DFT results

An O atom (bonded to 1 In and 3 Zn; 3.16 Å from the defect) at an O vacancy holding one H (charge -1; as H on metal; the missing O was bonded to 4 Zn; nearest metals Zn at 1.6 Å, Zn at 1.6 Å, Zn at 1.8 Å, Zn at 2.1 Å and Zn at 3.3 Å) in amorphous In-Zn-O with In:Zn = 1:2 was studied in r²SCAN (remark: not checked against measurements; a learned potential made the glass; it may ionize in a larger cell; metals trap two of the electrons, and in HSE06 such forms are almost never as stable as charge +1; without the cell's charged background, about 0.2 eV higher per unit of positive charge; with the core hole its sign may differ), where its O 1s binding energy shift in the initial-state approximation, relative to the O mean in the pristine film equals 0.17 eV and its O 1s binding energy shift in the initial-state approximation, relative to the same atom without the defect equals -0.08 eV.
gaseous V(NCO)3 (name: tris(isocyanato)vanadium) was studied in ωB97M-V//ωB97X-D3(BJ) (remark: not checked against measurements; a structure keeps a stray imaginary mode), where its adiabatic ionization potential equals 8.74 eV.
Within r²SCAN, the Fe interstitial in HfSiO4 (space group #141) (remark: a lower state may be missing) is found to have a number of unpaired electrons in the +2 charge state of 4, a number of unpaired electrons in the +1 charge state of 3, a number of unpaired electrons in the 0 charge state of 2, a number of unpaired electrons in the -1 charge state of 1, a number of unpaired electrons in the -2 charge state of 0.0 and a Fe site-projected magnetic moment inside the PAW augmentation sphere, defect charge +2 of 3.55 μB.
Within r²SCAN, one additional Cl atom incorporated in an amorphous W2C matrix (in one cell, at the highest saddle of the easiest endless path, with nearby atoms W 2.26, W 2.32, W 2.36, W 2.43, C 2.58 Å away) (remark: a learned potential made the glass) is found to have a Bader charge on Cl of -0.78 e, an approximate partial volume of Cl of 20.3 Å^3 and a maximum host-atom displacement (C atom) of 2.14 angstrom.
A vacancy–vacancy defect pair (V(O)–V(Zr)) in HfZrO4 (space group #7) (on the O site with 1 Hf + 2 Zr neighbours at a mean 2.11 Å, net spin 0 μB at charge -2 and 1 μB at charge -3) was studied in HSE (remark: such energies were too low in their lab check), where its vertical optical transition energy for electron ionization at q = -3 equals 1.76 eV.
The etch step (*Si)3Si(CH3) + HCl(g) → (*Si)3SiCl + CH4(g) (HCl replacing CH3) on CH3-functionalized silicon (111) with a single Si-CH3 bond at each outermost atom (1.15 nm² cell) was studied in rev-vdW-DF2//r2SCAN+rVV10 (remark: r2SCAN+rVV10 missed its lab check on barriers; a lower path may exist), where its E_act (adsorbed reactants → TS) equals 2.02 eV, its transition-state energy relative to the separated reactants equals 1.89 eV, its reverse barrier height measured from the adsorbed product state equals 3.27 eV and its overall activation energy (maximum energy rise from any state to any later state, desorption included) equals 2.02 eV.
Within r2SCAN+rVV10, one Xe atom on free-standing monolayer h-BN with a 13-atom hole (the three rings about one B) whose 9 rim atoms each carry one H (at the transition state for passing through) is found to have a membrane deformation energy of 0.01 eV and a net magnetic moment of 0.00 μB.
Within ωB97X-D3(BJ), the saddle point for the gas-phase MoBr4 + BCl3 → MoBr3Cl + BBrCl2 ligand-exchange reaction (triplet path, step 2 of 2) is found to have a d(Mo–Br) for the bond broken by the reaction of 2.73 angstrom, a MBO of the Mo–Br bond that breaks in the reaction of 0.46, a d(B–Cl) for the bond broken by the reaction of 2.40 angstrom, a MBO of the B–Cl bond that breaks in the reaction of 0.34, a r_Mo–Cl (bond formed during the reaction) of 2.30 angstrom and a Mo-Cl Mayer bond order (bond formed by the reaction) of 0.91.